Computed values

Compound, System, Theory, Remark, Reactive adsorption energy from the gas (negative if exothermic) [eV]
"Sn(NMe2)4 adsorbed on aminated monoclinic HfO2(001), with 3.8 bridging NH2 and 3.8 bridging OH per nm²", "coverage 0.95 per nm², reacted: SnC8H25N4 (with H from the surface, on Hf and N)", HSE06-D3//r²SCAN+rVV10, "not checked against measurements; the surface is metastable, as it has a lower form; other products may be lower", -1.51
trisilylamine adsorbed on bare wurtzite ZnO(10-10), "coverage 0.75 per nm², reacted: split into Si3NH7 (on O) and 2 × H (on Zn), 2 Si-H bonds opened", RPBE-D3//r²SCAN+rVV10, not checked against measurements; other products may be lower, -3.45
"CO2 on Si(100)(2×1) with a single NH2 and a single H on each dimer, the NH2 groups aligned on one side of the row", "coverage 0.85 per nm², reacted: 1 of its O on 1 Si, its C on 1 Si, inserted into a surface bond, and in the surface 1 Si-Si bond opened", r²SCAN+rVV10, not checked against measurements; other products may be lower, -0.74
"HBr on β-Si3N4(0001) (6.0 Si-H/nm², 6.0 NH/nm²)", "coverage 0.67 per nm², reacted: split into Br (unbound) and H (on N), 1 Br-H bond opened", r²SCAN+rVV10, not checked against measurements; other products may be lower, -0.66
"ZrCp(NMe2)3 adsorbed on Si0.5Ge0.5(100), with OH on each dimer's Si and H on its Ge, on alternate sides of the row", "coverage 0.82 per nm², reacted: ZrC11H24N3 (with H from the surface, on O)", rev-vdW-DF2//r²SCAN+rVV10, not checked against measurements; one random arrangement of the alloy; other products may be lower, -2.04
trisilylamine adsorbate on a bare GaN(10-10) surface, "coverage 1.01 per nm², reacted: split into Si3NH7 (on N) and 2 × H (on Ga), 2 Si-H bonds opened", HSE06-D3//r²SCAN+rVV10, not checked against measurements; other products may be lower, -5.61
single N atom on AlN(0001) whose outermost Al atoms carry OH (75%) and H2O (25%), "coverage 1.00 per nm², reacted: NH (with H from the surface, on O)", RPBE-D3//r²SCAN+rVV10, "not checked against measurements; the slab has an unscreened polarization field; the surface is metastable, as it has a lower form; other products may be lower", -1.96
GaMe3 adsorbed on bare Ru(10-10), "coverage 1.09 per nm², reacted: split into GaCH3 (on Ru) and 2 × CH3 (on Ru), 2 Ga-C bonds opened", vdW-DF2, the same calculation in r2SCAN+rVV10 missed its lab check; other products may be lower, -2.50
"ZrCp(NMe2)3 adsorbed on fluorinated rutile SnO2(110), with 4.7 terminal F and 4.7 bridging F per nm²", "coverage 0.78 per nm², reacted: its Zr on 2 F, rearranged, and in the adsorbate 5 Zr-C bonds opened and 1 C-N bond formed", RPBE-D3//r²SCAN+rVV10, "not checked against measurements; electrons probably enter the slab's conduction band, so it's sensitive to the cell and method; depends on the slab's thickness; other products may be lower", -3.59
Hf(NMe2)4 adsorbed on bare rutile GeO2(110), "coverage 0.93 per nm², reacted: split into HfC6H18N3 (on Ge and O) and C2H6N (on Ge), 1 Hf-N bond opened", rev-vdW-DF2//r²SCAN+rVV10, not checked against measurements; depends on the slab's thickness; other products may be lower, -3.95
"HfCp(NMe2)3 adsorbed on Ge(100)-(2×1), with one OH and one H on each dimer, and every OH on the same side of the row", "coverage 0.78 per nm², reacted: HfC11H24N3 (with H from the surface, on O)", HSE06-D3//r²SCAN+rVV10, not checked against measurements; other products may be lower, -2.32
MoCl5 on the clean Ti-terminated TiN(111) surface, "coverage 1.08 per nm², reacted: split into MoCl (on Ti) and 4 × Cl (on Ti), 4 Mo-Cl bonds opened", r²SCAN+rVV10, this method missed its lab check; the slab's magnetism is unchecked; the slab's magnetism is probably much exaggerated; other products may be lower, -12.14